Calculated properties

crystal; theory; volume per atom [Å³/atom]
WC-type HfS; r2SCAN; 17